## OSG (SiCOH) with one methyl group per Si atom (modeled as Si22C22O33H66), one N2 molecule, lowest-energy site in one cell, centered 2.64 Å from the nearest atom of the pristine glass, shortest contact N–H 2.56 Å
r2SCAN+rVV10 results
remark: not checked against measurements; the glass is a bond-switching model
solution energy E_sol (gas-phase reference, negative = bound): -0.23 eV
ΔZPE of dissolution: 0.03 eV